MgAuO₂ in Cmmm was studied in MS0, where its volume per atom equals 12 Å^3/atom.

BaBF5 in Pmn21 was studied in r2SCAN meta-GGA, where its volume per atom equals 14 Å^3/atom.

La₈P₄SeS₂ in C2/m was studied in HSEsol, where its volume per atom equals 28 Å^3/atom.

SrLa₂Cu₆ in P6/mmm was studied in PET-OMAD-S (machine-learned potential) (remark: doubtful: it relaxed to a cell whose proportions differ from the given one's by over 8%), where its volume per atom equals 20 Å^3/atom.

AlVO₄ in Fd3̄m was studied in DFT (PBEsol), where its volume per atom equals 11 Å^3/atom.

Ag₂CuNTe₄ in P4̄2₁m was studied in DFT-LDA, where its volume per atom equals 24 Å^3/atom.

Ru₂RhCo₃ in P3m1 was studied in DFT (PBEsol), where its volume per atom equals 12 Å^3/atom.

Cs2BaCdAs2 in P-4m2 was studied in r2SCAN meta-GGA, where its volume per atom equals 38 Å^3/atom.